Cd4In6O12Te in I-43m / r²SCAN / mean electronic relative permittivity: 4.240 / long-wavelength refractive index (mean over directions): 2.059 / birefringence (extraordinary less ordinary index): 0.000
Cs4AuCuAs2 in C2/m / r2SCAN+D3(BJ)-ATM (remark: doubtful) / mean electronic relative permittivity: 6.422 / long-wavelength refractive index (mean over directions): 2.534
GaLiNbRh in #216 / GGA-PBEsol (remark: doubtful) / mean electronic relative permittivity: 25.99 / long-wavelength refractive index (mean over directions): 5.098
AgCu2PS4 in #31, uniaxial [010] strain of +2.4% / GGA-PBEsol (remark: doubtful) / mean electronic relative permittivity: 9.440 / long-wavelength refractive index (mean over directions): 3.072
Ca2SiO4 in Pbam / GGA-PBEsol / mean electronic relative permittivity: 3.756 / long-wavelength refractive index (mean over directions): 1.938 [expt.: Ca2SiO4 (β (larnite), P21/c): refractive index = 1.715 (at 589 nm)]
AgAu2RbSe2 in #12, keeping the CsAgAu2Se2 lattice / HLE16 / mean electronic relative permittivity: 3.609 / long-wavelength refractive index (mean over directions): 1.900
ordered In0.25Ga0.75P in #156, under biaxial strain of -3.6% in the (10-10) plane / r2SCAN+D3(BJ) (remark: doubtful) / mean electronic relative permittivity: 9.140 / long-wavelength refractive index (mean over directions): 3.023
ClFHgTl2 in #119 / r²SCAN / mean electronic relative permittivity: 4.493 / long-wavelength refractive index (mean over directions): 2.120
NaH (sodium hydride) in #194 / GGA-PBEsol / mean electronic relative permittivity: 3.250 / long-wavelength refractive index (mean over directions): 1.803 / birefringence (extraordinary less ordinary index): -0.022 [expt.: NaH (Fm-3m): refractive index = 1.47 (at 589 nm, 298 K)]
ordered Cd0.25Zn0.75Te in #115 / r2SCAN+D3(BJ) / mean electronic relative permittivity: 7.797 / long-wavelength refractive index (mean over directions): 2.792
Al2CdSe6Zn2 in #1 / r²SCAN / mean electronic relative permittivity: 5.741 / long-wavelength refractive index (mean over directions): 2.396
GaAlNAs in Cc / GGA-PBEsol (remark: doubtful) / mean electronic relative permittivity: 9.927 / long-wavelength refractive index (mean over directions): 3.151
Br3Cs5FH in #8 / r²SCAN / mean electronic relative permittivity: 2.514 / long-wavelength refractive index (mean over directions): 1.586
ordered Hg0.25Mg0.75Te in #215 / LDA (remark: doubtful) / mean electronic relative permittivity: 7.421 / long-wavelength refractive index (mean over directions): 2.724
PbTa2O6 (lead metatantalate) in #123, uniaxial [001] strain of +2.25% / LDA / mean electronic relative permittivity: 6.098 / long-wavelength refractive index (mean over directions): 2.469 / birefringence (extraordinary less ordinary index): -0.099
LiPbBr3 in P21/m / GAM (remark: doubtful) / mean electronic relative permittivity: 3.844 / long-wavelength refractive index (mean over directions): 1.960
GeK2MgO4 in #82 / r2SCAN+D3(BJ)-ATM / mean electronic relative permittivity: 2.671 / long-wavelength refractive index (mean over directions): 1.634 / birefringence (extraordinary less ordinary index): -0.012
CsGaI5K3 in #1 / GGA-PBEsol / mean electronic relative permittivity: 3.475 / long-wavelength refractive index (mean over directions): 1.864
BrPbTeTl in #160 / GGA-PBEsol (remark: doubtful) / mean electronic relative permittivity: 10.28 / long-wavelength refractive index (mean over directions): 3.206
MgZn5S3Se3 in P3m1, +2.4% biaxial strain in the (0001) plane / r2SCAN+D3(BJ)-ATM / mean electronic relative permittivity: 5.527 / long-wavelength refractive index (mean over directions): 2.351 / birefringence (extraordinary less ordinary index): -0.042
Cl4Cs2F2Ge in #139 / r2SCAN+D3(BJ) / mean electronic relative permittivity: 2.510 / long-wavelength refractive index (mean over directions): 1.584 / birefringence (extraordinary less ordinary index): -0.059
CdMg2PbSe6Zn2 in #8 / GGA-PBEsol / mean electronic relative permittivity: 7.240 / long-wavelength refractive index (mean over directions): 2.691
AsAu2PSe8 in #5 / r²SCAN (remark: doubtful) / mean electronic relative permittivity: 10.38 / long-wavelength refractive index (mean over directions): 3.222
ClO2Rb in #63, under biaxial strain of -1% in the (001) plane / GGA-PBEsol / mean electronic relative permittivity: 2.620 / long-wavelength refractive index (mean over directions): 1.619